Computed values

Formula, Case, Functional, d(Rh–C) for the bond broken by the reaction [Å], Bond order (Mayer) of the Rh–C bond broken on going from reactants to products, d(Al–Cl) for the bond broken by the reaction [Å], Bond order (Mayer) of the Al–Cl bond broken on going from reactants to products, Rh-Cl internuclear distance for the bond formed in going from reactants to products [Å], Mayer bond order of the Rh–Cl bond formed in the reaction
intermediate of the gas-phase ligand exchange Rh(EtCp)(CO)2 + AlCl3 → RhCl(CO)2 + Al(EtCp)Cl2, "singlet state, after bond formation but before bond cleavage", ωB97X-D3(BJ), 2.40, 0.70, 2.22, 0.72, 2.41, 0.48